DFT results

silanol-terminated alpha-quartz SiO₂(0001) (9.7 OH nm⁻², all geminal), ordered monolayer of the aminosilane C22H49NSi (O-H* + R-SiMe2(NMe2) → O-SiMe2R* + HNMe2, R = octadecyl), 3.25 molecules/nm², 2 per cell | r2SCAN+rVV10 on rev-vdW-DF2 geometries (remark: this kind of calculation missed its lab check; such changes were mostly too negative) | work function shift ΔΦ on coating (vacuum-level step, excluding band bending) -1.38 eV
adsorbate-free Ru(101̄0) surface, ordered monolayer of the phosphonic acid C8H19O3P (R-PO(OH)2 → RPO3H* + ½ H2, R = octyl), 4.36 molecules/nm², 1 per cell | r2SCAN+rVV10 on rev-vdW-DF2 geometries (remark: this kind of calculation missed its lab check; such changes were mostly too negative) | work function difference (coated minus uncoated) -1.49 eV